Relaxed structures from a DFT study of Fe in place of Ti at the 180° domain wall on (110) in tetragonal PbTiO3

They can include metastable forms and reference structures, such as a clean host or a free molecule. Learned potentials proposed many of the starting structures, and made any amorphous part.

The defect with the wall at one place (FeO132Pb44Ti43, charge -1, net moment 5 μB), relaxed in r2SCAN+rVV10:
220
Lattice="8.2658 5.5229 0 -8.2658 5.5229 0 -0.0016 2.7615 30.3827" pbc="T T T"
O -2.087 2.479 0.038
O 2.047 2.478 0.041
O -2.087 8.002 0.038
O 2.046 8.001 0.041
Pb -0.298 1.221 1.422
O -4.071 3.877 1.407
Ti -2.272 3.939 1.364
O 0.063 3.877 1.409
Ti 1.862 3.938 1.365
O 4.196 3.877 1.409
Pb -4.432 6.743 1.422
Pb -0.298 6.743 1.422
Pb 3.833 6.743 1.422
O 0.062 9.399 1.408
Ti -2.271 9.461 1.365
Ti 1.861 9.461 1.364
O -1.949 2.523 2.779
O 2.184 2.523 2.781
O -6.091 5.289 2.76
O -1.958 5.289 2.76
O 2.176 5.289 2.761
O 6.308 5.289 2.76
O -1.95 8.045 2.779
O 2.183 8.046 2.78
O 0.088 1.145 4.117
Pb -4.51 3.924 4.128
Pb -0.377 3.924 4.128
Pb 3.756 3.924 4.129
Ti -6.401 6.68 4.145
O -4.045 6.668 4.118
Ti -2.268 6.68 4.144
O 0.087 6.668 4.117
Ti 1.864 6.68 4.144
O 4.221 6.668 4.118
Ti 5.997 6.68 4.144
Pb -0.376 9.447 4.129
O -1.952 2.518 5.536
O 2.18 2.518 5.536
O -6.085 5.279 5.517
O -1.952 5.279 5.517
O 2.181 5.279 5.517
O 6.314 5.279 5.518
O -1.952 8.041 5.536
O 2.18 8.041 5.535
Pb -0.377 1.162 6.923
O -4.045 3.907 6.936
Ti -2.269 3.918 6.908
O 0.088 3.907 6.936
Ti 1.864 3.918 6.908
O 4.221 3.907 6.936
Pb -4.51 6.685 6.923
Pb -0.377 6.685 6.923
Pb 3.756 6.685 6.923
Ti -2.268 9.441 6.908
O 0.088 9.43 6.936
Ti 1.864 9.441 6.908
O -1.957 2.528 8.293
O 2.176 2.529 8.293
O -6.083 5.285 8.273
O -1.95 5.284 8.274
O 2.184 5.284 8.273
O 6.316 5.284 8.274
O -1.957 8.051 8.293
O 2.176 8.051 8.292
O 0.062 1.116 9.645
Pb -4.433 3.979 9.629
Pb -0.299 3.98 9.629
Pb 3.833 3.979 9.628
O -4.07 6.64 9.646
O 0.063 6.639 9.644
O 4.196 6.64 9.644
Pb -0.299 9.502 9.629
Ti -6.405 6.698 9.688
Ti -2.272 6.699 9.688
Ti 1.862 6.699 9.688
Ti 5.994 6.699 9.687
O -6.22 5.242 11.014
O -2.088 5.242 11.016
O 2.046 5.241 11.013
O 6.178 5.243 11.016
O -2.115 2.485 11.076
O 2.019 2.484 11.076
O -2.115 8.007 11.077
O 2.019 8.008 11.074
Ti -1.929 3.938 12.423
O -0.131 3.881 12.445
Ti 2.203 3.938 12.424
O 4.001 3.879 12.448
O -0.131 9.405 12.445
O 4.002 9.406 12.448
Ti -1.929 9.462 12.424
Ti 2.203 9.462 12.424
Pb -8.038 6.742 12.495
Pb -3.905 6.743 12.492
Pb 0.232 6.741 12.492
Pb 4.363 6.74 12.492
O 1.883 2.525 13.816
O -2.237 5.296 13.803
O 1.896 5.298 13.797
O 6.027 5.295 13.802
O -2.247 8.047 13.818
O 1.886 8.046 13.812
O 6.017 8.047 13.818
O 1.894 10.819 13.799
Pb 0.315 3.925 15.203
Ti -6.06 6.684 15.204
O -4.282 6.675 15.16
Ti -1.922 6.683 15.196
O -0.146 6.676 15.156
Ti 2.211 6.683 15.2
O 3.988 6.675 15.154
Ti 6.334 6.684 15.207
Pb 0.316 9.449 15.202
Pb 4.444 9.446 15.199
Pb -3.822 9.452 15.2
O -0.153 12.198 15.159
O -2.243 5.295 16.563
O 1.903 5.288 16.554
O -6.373 8.049 16.57
O -2.24 8.051 16.572
O 1.906 8.057 16.562
O 6.029 8.055 16.574
O -2.24 10.813 16.566
O 1.89 10.818 16.561
O -0.143 3.918 17.941
O -0.143 9.436 17.941
Ti -1.911 3.922 17.953
Ti 2.224 3.925 17.963
Pb -3.82 6.679 17.971
Pb 0.343 6.68 18.014
Pb 4.44 6.679 18.024
O -4.268 9.442 17.956
Ti -1.912 9.434 17.953
Ti 2.225 9.432 17.963
O 3.999 9.436 17.956
Pb 0.317 12.201 17.981
O -2.242 5.299 19.329
O 1.897 5.276 19.308
O -6.366 8.053 19.331
O -2.244 8.06 19.331
O 1.896 8.082 19.31
O 6.055 8.065 19.328
O -2.21 10.817 19.326
O 1.901 10.828 19.329
Pb 0.34 3.952 20.718
Ti -6.049 6.679 20.718
O -4.278 6.679 20.718
Ti -1.943 6.679 20.718
O -0.176 6.68 20.718
Fe 2.263 6.678 20.717
O 4.115 6.679 20.718
Ti 6.348 6.679 20.718
Pb 0.341 9.403 20.718
Pb 4.44 9.385 20.718
Pb -3.825 9.493 20.718
O -0.135 12.202 20.718
O -2.242 5.299 22.107
O 1.898 5.277 22.128
O -6.366 8.054 22.105
O -2.245 8.06 22.105
O 1.896 8.083 22.125
O 6.055 8.065 22.107
O -2.21 10.817 22.11
O 1.901 10.829 22.107
Pb 0.343 6.681 23.421
Pb 4.44 6.681 23.411
Ti -1.912 3.923 23.482
O -0.143 3.918 23.494
Ti 2.224 3.927 23.472
Pb -3.82 6.681 23.464
O -4.268 9.441 23.48
Ti -1.912 9.436 23.483
O -0.143 9.435 23.495
Ti 2.224 9.433 23.472
O 3.998 9.435 23.48
Pb 0.317 12.203 23.455
O -2.244 5.294 24.873
O 1.902 5.288 24.883
O -6.373 8.048 24.865
O -2.24 8.05 24.863
O 1.906 8.056 24.872
O 6.029 8.054 24.861
O -2.24 10.812 24.871
O 1.889 10.818 24.875
Pb 0.315 3.929 26.233
Ti -6.061 6.685 26.231
Ti -1.922 6.685 26.239
Ti 2.21 6.685 26.235
Ti 6.333 6.686 26.229
Pb 4.443 9.449 26.236
Pb -3.822 9.454 26.235
Pb 0.315 9.452 26.232
O -4.283 6.675 26.275
O -0.147 6.675 26.28
O 3.987 6.674 26.281
O -0.154 12.198 26.276
O -2.238 5.295 27.633
O 1.896 5.297 27.639
O -6.383 8.047 27.62
O -2.248 8.046 27.617
O 1.886 8.045 27.623
O 6.016 8.047 27.618
O -2.24 10.817 27.634
O 1.893 10.818 27.636
Pb -3.907 6.747 28.942
Pb 0.23 6.745 28.943
Pb 4.36 6.746 28.942
Pb 0.225 12.269 28.939
Ti -1.931 3.94 29.012
O -0.133 3.879 28.99
O -4.265 9.401 28.988
O -0.133 9.402 28.991
O 4.001 9.404 28.988
Ti -6.064 9.463 29.011
Ti -1.931 9.464 29.011
Ti 2.202 9.464 29.011
O -6.25 8.005 30.359
O -2.118 8.006 30.358
O 2.018 8.006 30.361
O 6.149 8.006 30.359

The defect with the wall at one place (FeO132Pb44Ti43, charge -1, net moment 5 μB), relaxed in r2SCAN+rVV10:
220
Lattice="8.2658 5.5229 0 -8.2658 5.5229 0 -0.0016 2.7615 30.3827" pbc="T T T"
O -2.068 2.481 0.03
O 2.065 2.482 0.028
O -2.068 8.004 0.03
O 2.063 8.006 0.025
Pb -0.278 1.22 1.445
O -4.052 3.879 1.396
Ti -2.254 3.939 1.375
O 0.08 3.878 1.399
Ti 1.879 3.938 1.376
O 4.214 3.879 1.397
Pb -4.411 6.743 1.448
Pb -0.28 6.743 1.445
Pb 3.851 6.742 1.445
O 0.08 9.404 1.399
Ti -2.254 9.461 1.375
Ti 1.879 9.462 1.376
O 2.186 5.296 2.749
O -1.936 2.524 2.771
O 2.199 2.523 2.767
O -6.077 5.295 2.751
O -1.945 5.295 2.753
O 6.319 5.296 2.753
O -1.935 8.047 2.771
O 2.196 8.045 2.764
O 0.098 1.151 4.111
O -4.031 6.675 4.111
O 0.094 6.675 4.106
O 4.228 6.675 4.106
Ti 6.003 6.683 4.149
Pb -4.499 3.926 4.155
Pb -0.363 3.929 4.151
Pb 3.766 3.925 4.155
Ti -6.39 6.683 4.155
Ti -2.253 6.684 4.158
Ti 1.872 6.683 4.152
Pb -0.362 9.445 4.152
O -1.944 2.526 5.524
O 2.188 2.526 5.521
O -6.074 5.295 5.513
O -1.945 5.288 5.516
O 2.179 5.288 5.507
O 6.324 5.293 5.514
O -1.947 8.054 5.526
O 2.177 8.056 5.513
Pb -0.365 1.156 6.924
O -4.042 3.911 6.892
Ti -2.273 3.912 6.904
O 0.083 3.918 6.908
Ti 1.857 3.925 6.914
O 4.224 3.916 6.892
Pb -4.501 6.679 6.934
Ti -2.273 9.444 6.906
O 0.083 9.434 6.907
Ti 1.857 9.431 6.915
Pb -0.359 6.679 6.974
Pb 3.738 6.68 6.967
O -1.94 2.536 8.282
O 2.182 2.527 8.281
O -6.085 5.302 8.281
O -1.976 5.292 8.278
O 2.184 5.273 8.262
O 6.324 5.297 8.28
O -1.974 8.063 8.279
O 2.185 8.079 8.26
O 0.094 1.155 9.669
Pb -0.359 3.969 9.669
Pb 3.74 3.954 9.669
Ti -6.401 6.679 9.669
O -4.05 6.678 9.67
Ti -2.267 6.678 9.669
O -0.037 6.678 9.668
Fe 1.815 6.678 9.669
O 4.26 6.677 9.669
Ti 6.025 6.679 9.67
Pb -0.36 9.384 9.671
Pb 3.74 9.403 9.67
O -1.94 2.537 11.056
O 2.181 2.53 11.056
O -6.086 5.304 11.059
O -1.975 5.293 11.062
O 2.183 5.277 11.08
O 6.324 5.298 11.06
O -1.974 8.064 11.058
O 2.185 8.082 11.075
O -4.042 3.912 12.446
Ti -2.273 3.912 12.435
O 0.083 3.919 12.432
Ti 1.857 3.925 12.424
Pb -4.502 6.678 12.405
Pb -0.359 6.678 12.366
Pb 3.737 6.679 12.372
Pb 7.9 6.678 12.416
O -4.042 9.44 12.447
Ti -2.273 9.444 12.434
O 0.083 9.435 12.431
Ti 1.857 9.431 12.424
O -1.945 5.288 13.822
O 2.179 5.288 13.834
O -6.078 8.049 13.817
O 6.321 8.048 13.814
O -1.947 8.053 13.812
O 2.176 8.055 13.823
O -1.942 10.815 13.825
O 2.191 10.817 13.826
Pb -0.363 3.928 15.188
Pb 3.766 3.925 15.184
Ti -6.39 6.683 15.184
O -4.032 6.675 15.227
Ti -2.253 6.683 15.181
O 0.094 6.675 15.233
Ti 1.871 6.683 15.187
O 4.227 6.675 15.232
Ti 6.003 6.683 15.19
Pb -0.363 9.445 15.188
Pb 3.765 9.448 15.184
O 0.097 12.197 15.227
O -1.946 5.295 16.586
O 2.185 5.297 16.591
O -6.068 8.047 16.571
O -1.936 8.048 16.567
O 2.195 8.046 16.574
O 6.329 8.047 16.567
O -1.948 10.819 16.586
O 2.187 10.818 16.588
O 0.079 3.878 17.939
Pb -4.412 6.744 17.891
Pb -0.281 6.743 17.895
Pb 3.85 6.743 17.895
O -4.053 9.402 17.942
O 0.079 9.403 17.94
O 4.213 9.402 17.942
Pb -0.28 12.266 17.894
Ti -2.255 3.939 17.964
Ti 1.878 3.938 17.963
Ti -2.255 9.461 17.964
Ti 1.878 9.462 17.963
O -6.202 8.003 19.31
O -2.069 8.003 19.308
O 2.062 8.004 19.312
O 6.197 8.002 19.308
O -2.097 5.238 19.374
O 2.034 5.238 19.376
O -2.097 10.761 19.374
O 2.034 10.761 19.375
O -4.247 6.635 20.742
O -0.115 6.635 20.743
O 4.018 6.635 20.742
Ti -6.046 6.7 20.698
Ti -1.914 6.7 20.7
Ti 2.219 6.7 20.7
Ti 6.352 6.7 20.699
O -0.114 12.159 20.742
Pb 0.246 3.984 20.758
Pb -3.888 9.508 20.757
Pb 0.246 9.507 20.757
Pb 4.377 9.508 20.758
O -2.236 5.282 22.114
O 1.897 5.281 22.114
O -6.36 8.048 22.095
O -2.227 8.049 22.094
O 1.905 8.048 22.096
O 6.039 8.049 22.093
O -2.235 10.805 22.114
O 1.898 10.804 22.113
Ti -1.917 3.918 23.479
O -0.14 3.905 23.452
Ti 2.217 3.918 23.48
Pb -3.809 6.687 23.464
Pb 0.324 6.686 23.464
Pb 4.457 6.687 23.464
O -4.273 9.428 23.452
Ti -1.917 9.441 23.479
O -0.14 9.428 23.452
Ti 2.217 9.441 23.479
O 3.993 9.427 23.452
Pb 0.325 12.209 23.463
O -2.233 5.277 24.871
O 1.9 5.277 24.87
O -6.366 8.039 24.851
O -2.233 8.038 24.851
O 1.9 8.039 24.852
O 6.033 8.038 24.851
O -2.233 10.8 24.871
O 1.9 10.8 24.87
Ti -6.049 6.679 26.242
Ti -1.917 6.679 26.243
Ti 2.216 6.679 26.242
Ti 6.349 6.68 26.242
Pb 0.325 3.924 26.259
O -4.273 6.666 26.27
O -0.14 6.667 26.27
O 3.993 6.667 26.27
Pb -3.809 9.447 26.258
Pb 0.324 9.447 26.258
Pb 4.457 9.447 26.259
O -0.14 12.19 26.269
O -2.228 5.288 27.628
O 1.905 5.287 27.627
O -6.368 8.044 27.608
O -2.236 8.045 27.608
O 1.897 8.043 27.608
O 6.03 8.045 27.607
O -2.228 10.811 27.628
O 1.905 10.81 27.625
Ti -1.914 3.938 29.023
O -0.115 3.875 28.98
Pb -3.888 6.743 28.965
Pb 0.247 6.743 28.963
Pb 4.378 6.744 28.964
O -4.247 9.398 28.979
O -0.115 9.398 28.978
O 4.018 9.398 28.979
Ti -6.046 9.46 29.023
Ti -1.914 9.46 29.022
Ti 2.219 9.46 29.022
Pb 0.247 12.266 28.965
O -6.231 8.001 30.347
O -2.098 8 30.348
O 2.034 8.001 30.347
O 6.168 8 30.348

The defect with the wall at one place (FeO132Pb44Ti43, charge -1, net moment 5 μB), relaxed in r2SCAN+rVV10:
220
Lattice="8.2658 5.5229 0 -8.2658 5.5229 0 -0.0016 2.7615 30.3827" pbc="T T T"
O -2.07 2.48 0.026
O 2.063 2.48 0.027
O -2.07 8.003 0.026
O 2.063 8.002 0.027
Pb -0.28 1.221 1.445
O -4.053 3.877 1.397
Ti -2.254 3.938 1.375
O 0.079 3.877 1.397
Ti 1.879 3.938 1.375
O 4.213 3.877 1.397
Pb -4.413 6.743 1.445
Pb -0.279 6.744 1.444
Pb 3.853 6.744 1.445
O 0.079 9.399 1.397
Ti -2.254 9.462 1.376
Ti 1.879 9.461 1.375
O -6.077 5.293 2.747
O -1.944 5.292 2.747
O 2.189 5.292 2.747
O 6.322 5.292 2.748
O -1.936 2.521 2.767
O 2.197 2.521 2.767
O -1.936 8.044 2.767
O 2.198 8.044 2.768
O 0.098 1.146 4.106
Pb -4.5 3.925 4.15
Pb -0.367 3.925 4.15
Pb 3.766 3.925 4.149
O -4.035 6.669 4.105
O 0.097 6.669 4.105
O 4.231 6.669 4.106
Ti -6.391 6.681 4.155
Ti -2.258 6.681 4.154
Ti 1.874 6.681 4.155
Ti 6.008 6.681 4.156
Pb -0.367 9.448 4.15
O -1.946 2.521 5.524
O 2.186 2.521 5.521
O -6.081 5.276 5.503
O -1.948 5.277 5.504
O 2.186 5.277 5.503
O 6.319 5.277 5.505
O -1.947 8.044 5.523
O 2.187 8.043 5.523
Pb -0.372 1.163 6.943
O -4.044 3.908 6.925
Ti -2.267 3.921 6.918
O 0.089 3.906 6.923
Ti 1.865 3.919 6.916
O 4.222 3.906 6.923
Pb -4.504 6.686 6.945
Pb 3.759 6.686 6.946
Ti -2.268 9.439 6.918
O 0.089 9.43 6.924
Ti 1.866 9.441 6.918
Pb -0.375 6.686 6.95
O -1.96 2.525 8.281
O 2.173 2.525 8.277
O -6.086 5.288 8.259
O -1.952 5.287 8.262
O 2.18 5.285 8.261
O 6.314 5.286 8.264
O -1.959 8.048 8.281
O 2.173 8.049 8.281
O 0.056 1.119 9.633
Pb -4.436 3.987 9.647
Pb -0.298 3.985 9.65
O -4.078 6.64 9.627
O 0.057 6.638 9.637
O 4.19 6.641 9.634
Pb -0.305 9.498 9.647
Pb 3.823 3.971 9.653
Ti -6.413 6.699 9.697
Ti -2.282 6.7 9.71
Ti 1.858 6.697 9.702
Ti 5.99 6.7 9.693
O -6.222 5.24 10.996
O -2.089 5.239 11.002
O 2.045 5.245 11.002
O 6.168 5.246 11.007
O -2.13 2.49 11.066
O 2.021 2.498 11.054
O -2.113 8.022 11.06
O 2.016 8.009 11.066
Ti -1.933 3.936 12.422
O -0.135 3.888 12.428
Ti 2.201 3.93 12.437
O 4.004 3.883 12.447
O -0.134 9.413 12.431
O 4.002 9.415 12.445
Ti -1.935 9.467 12.423
Ti 2.197 9.47 12.43
Pb -8.015 6.735 12.549
Pb 0.212 6.741 12.517
Pb 4.346 6.746 12.493
Pb -3.943 6.737 12.585
O 1.88 2.551 13.79
O -2.212 5.292 13.793
O 1.895 5.307 13.798
O 6.013 5.297 13.799
O 1.885 8.048 13.815
O -2.219 8.056 13.807
O 6.006 8.052 13.813
O 1.889 10.804 13.776
O -4.17 6.671 15.135
Pb 0.33 3.896 15.198
Pb -3.838 3.983 15.194
Fe -6.03 6.685 15.207
Ti -1.939 6.688 15.199
O -0.147 6.678 15.162
Ti 2.198 6.687 15.197
O 3.976 6.676 15.165
Ti 6.303 6.689 15.194
Pb -3.833 9.412 15.198
Pb 0.329 9.486 15.197
O -0.189 12.202 15.16
O -2.227 5.29 16.577
O 1.89 5.301 16.577
O 1.892 8.048 16.585
O -6.38 8.079 16.606
O -2.225 8.056 16.584
O 6.015 8.053 16.584
O -2.255 10.815 16.575
O 1.887 10.796 16.597
Ti 2.216 3.91 17.948
Pb -3.826 6.681 17.931
Pb 0.336 12.204 17.924
Ti -1.922 3.912 17.958
O -0.154 3.916 17.971
Pb 0.311 6.68 17.956
Pb 4.438 6.681 17.963
O -4.276 9.437 17.958
Ti -1.921 9.447 17.959
O -0.153 9.44 17.969
Ti 2.216 9.448 17.951
O 3.989 9.44 17.959
O -2.25 5.298 19.337
O 1.883 5.301 19.344
O -2.25 8.059 19.338
O 1.882 8.055 19.345
O 6.017 8.057 19.343
O -2.248 10.822 19.341
O 1.894 10.816 19.349
O -6.372 8.062 19.351
Pb 0.311 3.916 20.712
Ti -6.054 6.679 20.717
O -4.284 6.677 20.723
Ti -1.928 6.678 20.714
O -0.158 6.677 20.721
Ti 2.209 6.678 20.713
O 3.98 6.677 20.72
Ti 6.348 6.678 20.719
Pb -3.827 9.438 20.717
Pb 0.311 9.439 20.714
Pb 4.439 9.44 20.717
O -0.15 12.2 20.725
O -2.248 5.296 22.1
O 1.885 5.296 22.104
O -6.379 8.055 22.104
O -2.25 8.058 22.097
O 1.883 8.056 22.101
O 6.018 8.057 22.099
O -2.246 10.82 22.101
O 1.888 10.82 22.106
Ti -1.921 3.914 23.483
O -0.153 3.912 23.48
Ti 2.212 3.915 23.482
Pb -3.821 6.676 23.475
Pb 0.312 6.676 23.474
Pb 4.445 6.676 23.474
O -4.285 9.437 23.477
Ti -1.921 9.436 23.483
O -0.153 9.435 23.48
Ti 2.212 9.436 23.482
O 3.98 9.434 23.478
Pb 0.314 12.199 23.475
O -2.245 5.29 24.862
O 1.888 5.29 24.864
O -6.373 8.047 24.856
O -2.241 8.046 24.853
O 1.892 8.046 24.855
O 6.025 8.046 24.853
O -2.245 10.813 24.862
O 1.889 10.812 24.865
Ti -6.056 6.68 26.246
Ti -1.923 6.68 26.246
Ti 2.21 6.68 26.246
Ti 6.343 6.68 26.246
Pb 0.315 3.923 26.254
O -4.278 6.67 26.266
O -0.146 6.67 26.267
O 3.987 6.67 26.266
Pb -3.818 9.446 26.254
Pb 0.315 9.446 26.254
Pb 4.448 9.446 26.254
O -0.146 12.193 26.267
O -2.229 5.287 27.623
O 1.904 5.287 27.624
O -6.373 8.043 27.608
O -2.24 8.044 27.607
O 1.893 8.044 27.608
O 6.026 8.044 27.607
O -2.229 10.81 27.623
O 1.904 10.81 27.625
Ti -1.917 3.938 29.022
O -0.118 3.873 28.979
Pb -3.892 6.746 28.968
Pb 0.242 6.746 28.968
Pb 4.374 6.746 28.967
O -4.25 9.396 28.979
O -0.118 9.396 28.98
O 4.016 9.396 28.979
Ti -6.05 9.461 29.021
Ti -1.917 9.461 29.022
Ti 2.216 9.46 29.021
Pb 0.242 12.269 28.967
O -6.233 7.997 30.345
O -2.101 7.997 30.344
O 2.032 7.997 30.345
O 6.165 7.998 30.345

The defect with the wall at one place (FeO132Pb44Ti43, charge -1, net moment 5 μB), relaxed in r2SCAN+rVV10:
220
Lattice="8.2658 5.5229 0 -8.2658 5.5229 0 -0.0016 2.7615 30.3827" pbc="T T T"
O -2.075 2.479 0.031
O 2.058 2.48 0.029
O -2.075 8.002 0.031
O 2.058 8.002 0.031
Pb -0.282 1.223 1.434
O -4.056 3.875 1.398
Ti -2.257 3.938 1.372
O 0.076 3.875 1.398
Ti 1.876 3.938 1.373
O 4.21 3.875 1.398
Pb -4.415 6.746 1.434
Pb -0.281 6.746 1.434
Pb 3.851 6.746 1.434
O 0.077 9.398 1.399
Ti -2.257 9.462 1.372
Ti 1.876 9.461 1.372
O -1.936 2.519 2.769
O 2.197 2.518 2.766
O -6.079 5.289 2.754
O -1.946 5.289 2.755
O 2.187 5.289 2.755
O 6.32 5.289 2.756
O -1.935 8.042 2.769
O 2.197 8.041 2.769
O 0.102 1.147 4.113
Pb -4.493 3.923 4.149
Pb -0.359 3.923 4.149
Pb 3.773 3.922 4.148
Ti -6.386 6.68 4.147
O -4.031 6.67 4.11
Ti -2.254 6.68 4.146
O 0.102 6.67 4.113
Ti 1.879 6.68 4.148
O 4.236 6.67 4.114
Ti 6.013 6.68 4.148
Pb -0.359 9.446 4.149
O -1.935 2.524 5.523
O 2.196 2.527 5.516
O -6.069 5.287 5.516
O -1.935 5.287 5.517
O 2.2 5.289 5.517
O 6.332 5.288 5.519
O -1.936 8.047 5.522
O 2.199 8.047 5.521
Pb -0.36 1.151 6.923
O -4.027 3.907 6.901
Ti -2.258 3.914 6.913
O 0.105 3.908 6.899
Ti 1.874 3.909 6.913
O 4.238 3.908 6.897
Pb -4.495 6.675 6.927
Pb -0.364 6.675 6.927
Pb 3.769 6.674 6.923
Ti -2.26 9.433 6.913
O 0.105 9.43 6.901
Ti 1.874 9.434 6.915
O -1.936 2.519 8.274
O 2.193 2.515 8.261
O -6.067 5.286 8.278
O -1.934 5.288 8.28
O 2.197 5.287 8.281
O 6.333 5.287 8.283
O -1.937 8.041 8.273
O 2.197 8.042 8.273
O 0.098 1.145 9.68
Pb -4.496 3.931 9.684
Pb -0.359 3.929 9.688
Pb 3.768 3.919 9.699
Ti -6.389 6.684 9.688
O -4.04 6.668 9.663
Ti -2.267 6.682 9.688
O 0.099 6.666 9.683
Ti 1.876 6.673 9.683
O 4.237 6.671 9.682
Ti 6.014 6.682 9.678
Pb -0.361 9.445 9.685
O -1.937 2.517 11.029
O 2.181 2.534 11.005
O -6.101 5.279 11.04
O -1.96 5.277 11.042
O 2.186 5.291 11.047
O 6.312 5.284 11.05
O -1.942 8.043 11.026
O 2.197 8.041 11.026
O -4.063 3.857 12.418
Ti -2.258 3.948 12.447
O 0.06 3.859 12.407
Pb -0.276 6.774 12.422
Pb 3.844 6.769 12.396
Pb 7.995 6.79 12.424
O -4.061 9.391 12.405
O 0.062 9.384 12.416
Ti -2.257 9.481 12.446
Ti 1.87 9.479 12.441
Ti 1.869 3.931 12.466
Pb -4.428 6.788 12.502
O -6.186 7.998 13.716
O -2.093 5.214 13.838
O -2.068 7.981 13.755
O 2.057 7.971 13.759
O 6.202 7.971 13.756
O 2.051 10.714 13.84
O 2.01 5.228 13.853
O -2.127 10.738 13.854
Pb 0.21 4.034 15.248
Pb -4.002 4.136 15.2
O -4.155 6.591 15.178
O -0.133 6.614 15.205
O 4.003 6.606 15.211
Fe -6.075 6.723 15.202
Ti -1.962 6.727 15.182
Ti 2.197 6.722 15.183
Ti 6.306 6.731 15.187
Pb -3.938 9.537 15.238
Pb 0.221 9.588 15.232
O -0.156 12.128 15.216
O -2.223 5.274 16.596
O 1.882 5.294 16.597
O -2.219 8.05 16.573
O 1.905 8.046 16.573
O 6.047 8.03 16.589
O -6.376 8.081 16.601
O -2.26 10.795 16.589
O 1.898 10.791 16.607
Ti -1.938 3.926 17.942
O -0.157 3.915 17.949
Ti 2.203 3.918 17.943
Pb -3.834 6.703 17.913
Pb 0.3 6.698 17.933
Pb 4.433 6.704 17.941
O -4.28 9.433 17.933
O -0.153 9.439 17.938
O 3.989 9.432 17.941
Pb 0.321 12.232 17.914
Ti -1.931 9.458 17.954
Ti 2.208 9.454 17.952
O -2.255 8.052 19.333
O 1.878 8.051 19.34
O 6.01 8.051 19.346
O -2.252 5.285 19.352
O 1.88 5.291 19.356
O -6.379 8.058 19.351
O -2.245 10.809 19.351
O 1.895 10.806 19.359
Pb 0.304 3.92 20.708
Ti -6.06 6.679 20.71
O -4.29 6.678 20.73
Ti -1.934 6.677 20.704
O -0.165 6.677 20.728
Ti 2.202 6.675 20.705
O 3.972 6.674 20.727
Ti 6.341 6.682 20.71
Pb -3.83 9.44 20.716
Pb 0.307 9.44 20.716
Pb 4.437 9.441 20.713
O -0.156 12.2 20.73
O -2.256 5.299 22.109
O 1.876 5.3 22.111
O -6.388 8.058 22.105
O -2.258 8.06 22.097
O 1.875 8.06 22.101
O 6.012 8.057 22.103
O -2.256 10.822 22.107
O 1.878 10.823 22.112
Ti -1.928 3.916 23.48
O -0.16 3.914 23.483
Ti 2.204 3.916 23.479
Pb -3.828 6.677 23.465
Pb 0.305 6.678 23.464
Pb 4.438 6.677 23.464
O -4.292 9.437 23.478
Ti -1.929 9.439 23.478
O -0.16 9.437 23.479
Ti 2.205 9.437 23.479
O 3.974 9.435 23.481
Pb 0.306 12.201 23.466
O -2.252 5.289 24.869
O 1.881 5.289 24.869
O -6.38 8.048 24.859
O -2.248 8.047 24.855
O 1.885 8.047 24.857
O 6.018 8.048 24.858
O -2.252 10.812 24.867
O 1.882 10.811 24.87
Pb 0.309 3.925 26.247
Ti -6.063 6.681 26.242
Ti -1.93 6.682 26.242
Ti 2.203 6.681 26.241
Ti 6.335 6.681 26.242
Pb -3.824 9.448 26.247
Pb 0.309 9.448 26.248
Pb 4.441 9.448 26.247
O -4.286 6.671 26.271
O -0.153 6.671 26.271
O 3.98 6.671 26.27
O -0.153 12.194 26.271
O -2.236 5.29 27.628
O 1.897 5.29 27.628
O -6.38 8.044 27.613
O -2.247 8.045 27.611
O 1.886 8.045 27.612
O 6.019 8.044 27.613
O -2.237 10.812 27.628
O 1.896 10.813 27.629
Ti -1.924 3.939 29.017
O -0.124 3.875 28.984
Pb -3.899 6.747 28.96
Pb 0.235 6.747 28.961
Pb 4.367 6.747 28.961
O -4.257 9.398 28.983
O -0.124 9.398 28.983
O 4.009 9.398 28.984
Ti -6.056 9.462 29.017
Ti -1.924 9.462 29.018
Ti 2.209 9.462 29.018
Pb 0.234 12.27 28.96
O -6.238 8.001 30.351
O -2.106 8 30.35
O 2.027 8.001 30.351
O 6.16 8.001 30.351
